amorphous InGaZnO4 cooled from the melt at 270 K/ps, O atom (bonded to 2 In and 1 Zn at 1.92 to 2.12 Å), undefected host, quenched structure no. 6; r2SCAN with semicore states (remark: such values missed their lab check; a learned potential made the glass); quadrupole coupling C_Q of ¹⁷O 3.12 MHz
monoclinic hafnium(IV) oxide, ruthenium atom occupying a hafnium lattice site, charge 0, spin 1, about C1 symmetry, nucleus: O with 3 Hf at 2.15 to 2.28 Å and 1 Ru at 2.19 Å, 2.19 Å from the atom with the most spin; r2SCAN on HSE06 geometries (remark: in a test radical the isotropic part was over 25% off the all-electron value); isotropic ¹⁷O hyperfine coupling a -6.22 MHz; axial ¹⁷O hyperfine coupling b (A∥ = a + 2b) -2.16 MHz